Computed values

We ran rVV10 on AuInTe2 (P1) (remark: doubtful: the gap is so narrow that the bands may be inverted) and found that its electron band mass is 0.23 m0.
When GaAl2As2Sb (I-4m2) is calculated with GGA-PBEsol, the calculated direct band gap is 0.886 eV.
We ran GGA-PBEsol on Sc2ZnO4 (R3m) and found that its ε(0) is 21.
We ran revPBE0 on SrCaBi2O6 (R3) and found that its calculated direct band gap is 4.388 eV.
When Sc2O2Se (P-3m1) is calculated with HSE (remark: doubtful: it includes the strain energy of another functional's geometry), the E_f is -3.1 eV/atom.
We ran GGA-PBEsol on Nb3Al5As (C2) and found that its DOS within ~0.2 eV of EF is 0.369 states/eV per atom, its Voigt–Reuss–Hill shear modulus is 71.93 GPa, its Hill-averaged Young's modulus is 184.1 GPa, its Hill-averaged Poisson ratio is 0.279, its vL (polycrystal) is 6.500 km/s and its transverse sound velocity vt of the polycrystalline aggregate is 3.596 km/s.
We ran LDA on MgCN2 (R-3m) (+2.25% biaxial strain in the (0001) plane) and found that its E(ε) − E(0) is 5.138 meV per atom and its direction-averaged in-plane stress σip (positive for tension) is 3.922 GPa.
We ran PET-OMAD-S (machine-learned potential) on VWC (P31m) and found that its Voigt–Reuss–Hill shear modulus is 138.7 GPa, its Hill-averaged Young's modulus is 356.8 GPa, its C11 is 440.5 GPa, its C12 is 187.9 GPa, its C13 is 206.2 GPa and its C33 is 425.8 GPa.